We ran r2SCAN+U+rVV10 on CuH3MgO3 (P2_12_12_1) and found that its formation enthalpy is -1.48 eV atom⁻¹.
When Ni23B6 (Fm-3m) is calculated with r2SCAN, the formation enthalpy is -0.17 eV atom⁻¹.
When As3Sc4Te (Pm-3m) is calculated with r2SCAN+rVV10, the formation enthalpy is -1.51 eV atom⁻¹.
We ran r2SCAN on Al3Ga5O14Si (Cm) and found that its formation enthalpy is -2.57 eV atom⁻¹.
When Cu15GaB16Se16S16 (P1) is calculated with r2SCANh, the formation enthalpy is -0.31 eV atom⁻¹.
We ran r2SCAN+rVV10 on HfMgRb2S4 (P2/c) and found that its formation enthalpy is -1.71 eV atom⁻¹.
We ran r2SCAN on Al4Ba5Ge2O7 (P-31c) and found that its formation enthalpy is -2.41 eV atom⁻¹.
When Cl6PdTi (C2) is calculated with r2SCAN, the formation enthalpy is -1.37 eV atom⁻¹.
We ran r2SCAN on Zn6Ga10Ge9N26 (P3) and found that its formation enthalpy is -0.39 eV atom⁻¹.
We ran r2SCAN+rVV10 on S28Ti15 (P321) and found that its formation enthalpy is -1.53 eV atom⁻¹.
When ZnFe2(SeO3)4 (Pc) is calculated with r2SCAN+U, the formation enthalpy is -1.21 eV atom⁻¹.
We ran r2SCAN on ordered Ga1.125Al0.875O3 (Pm) and found that its formation enthalpy is -2.62 eV atom⁻¹.
When IrSiY (Pnma) is calculated with r2SCAN, the formation enthalpy is -1.14 eV atom⁻¹.
When La3InO6 (P21/c) is calculated with r2SCAN, the formation enthalpy is -3.17 eV atom⁻¹.
When Hf2O10Pb3 (P2_1/c) is calculated with r2SCAN, the formation enthalpy is -2.06 eV atom⁻¹.
When BaHfN2 (P4/nmm) is calculated with r2SCAN, the formation enthalpy is -1.58 eV atom⁻¹.